Task: estimate the r²SCAN on r²SCAN+rVV10 geometries result for a surface Ga atom (bonded to H and 3 O; 1.9 Å below the adsorbate-free surface's top heavy atom) beside reacted SiH3(NMe2) (split into C2H8NSi (on O and Zn) and H (on Ga)) on bare amorphous InGaZnO4 (coverage 0.86 per nm²) (remark: one small patch, and a learned potential made the glass; other products may be lower).
Answer: Bader charge of Ga (ground state) 1.59 e and Bader charge of Ga (with the core hole, counting its charge) 1.97 e

Task: estimate the r²SCAN result for the Hf_Ga defect in β-gallium oxide (C2/m) (charge +1, on the Ga site with 6 O at 1.94 to 2.07 Å).
Answer: Bader charge of Ga (mean over 2 atoms 3.4 Å from the defect's centre) 1.91 e

Task: estimate the r²SCAN result for the H_i defect in alpha-gallium nitride (charge -1).
Answer: Bader charge of Ga (mean over 3 atoms 1.8 Å from the defect's centre) 1.63 e, Bader charge of N (mean over 3 atoms 2.3 Å from the defect's centre) -1.60 e, Bader charge of N (mean over 3 atoms 2.4 Å from the defect's centre) -1.61 e, Bader charge of Ga (mean over 3 atoms 2.7 Å from the defect's centre) 1.61 e and Bader charge of Ga (mean over 3 atoms 3.8 Å from the defect's centre) 1.61 e

Task: estimate the r²SCAN on r²SCAN+rVV10 geometries result for a Ga atom (in C2H8GaHfO3; bonded to 2 O and 2 C) of the adsorbed product of the step Hf-O-H* + GaMe3 → Hf-O-GaMe2* + CH4 (earlier: HfCl4 binds at O-H and loses Cl as HCl, then H2O replaces the grafted group's Cl with OH, releasing HCl (three times)) on α-cristobalite SiO2(101) with 4.9 single silanols per nm² (coverage 0.61 per nm²) (remark: the product may have lower forms).
Answer: Bader charge of Ga (ground state) 1.46 e, Bader charge of Ga (with the core hole, counting its charge) 1.78 e and adsorbate's gain of Bader electrons with the core hole (which overstates the charge transfer) 0.11